Computed values

According to HSE06 hybrid DFT, interstitial carbon close to the interface of SiO2 with the (1-100) face of 4H-SiC (depth 2.4 Å on the 4H-SiC side of interface 1, 1-C/2-Si bonded at q = +2, 1-C/3-Si bonded at q = -2) (remark: one site in one model; its depth differs with its charge; this method missed its lab check) has a (-1/-2) charge transition level above the a-SiO2 VBM of 5.04 eV and an energy from the -1/-2 transition level up to the amorphous SiO2 CBM of 2.43 eV.